We ran RPBE//r2SCAN+rVV10 on the etch step (*Si)2SnCl2 + Cl2(g) → (*Si)SnCl3 + *SiCl (Cl2 breaking the Sn-Si back bond; once the site has reacted with 1 Cl2; Sn in place of the reacting Si atom) on Si(100)-(2×1):Cl with one Cl per dimer atom (A_cell = 1.18 nm²) (remark: not checked against measurements; includes the strain of a crowded layer; other bonds change too) and found that its energy of reaction (infinitely separated reactants to product) is -1.75 eV. When bond cleavage in CH₃NCCH* yielding CH₃N* and CHC* on the Sc/Si-terminated (010) facet of ScSi (axes chosen so that c < a < b) is calculated with r2SCAN+rVV10//rev-vdW-DF2 (remark: not checked against measurements), the reaction energy E_rxn, non-interacting separate adsorbates is 0.93 eV. When the reaction Si-Si + HBr → Si-Br + H-Si of one molecule with one Si-Si bond in glassy SiO_x at x = 1.75 (Si₄₀O₇₀ structural model) (minimum from a search over such bonds) is calculated with PBE0-D3(BJ) on r2SCAN+rVV10 geometries (remark: the same calculation in r2SCAN+rVV10 missed its lab check on reaction energies; the glass is a bond-switching model), the energy change on reaction, starting from the free gas and the gas-free glass (negative when favoured) is -0.87 eV. When the reaction Si2H6* → 2 SiH3* on Si-terminated PtSi(011) (axes b < a < c) precovered with 5.1 F per nm² (1.58 nm² cell) is calculated with RPBE//rev-vdW-DF2 (remark: not checked against measurements; it may split as it lands), the reaction energy E_rxn, non-interacting separate adsorbates is -0.11 eV.